With MACE-MPA-0 (machine-learned potential), we obtain for Mo2Ni (space group P-3m1) a formation energy of 0.25 eV per atom.
With PBE, we obtain for In3Pb2Se2 (space group R-3m) a N(E) within ~0.2 eV of EF of 0.592 states/eV per atom.
Calculations on a free-standing 2D crystal of ordered W0.5Mo0.5Se2 (+0.75% uniaxial strain in its plane, at right angles to a shortest lattice vector) with PBEsol (remark: without LO-TO splitting) yield a highest Γ-point phonon frequency of 342 cm⁻¹.
Calculations on HfZrN2 (space group P-6m2) with PBE yield a C33 of 528.3 GPa, a C44 of 113.5 GPa, a Poisson's ratio (Voigt–Reuss–Hill average) of 0.251, a polycrystalline longitudinal elastic wave velocity vl of 6.635 km s⁻¹, a speed of sound (shear waves, polycrystal) of 3.827 km s⁻¹ and a Debye temperature from elastic constants of 553.6 K.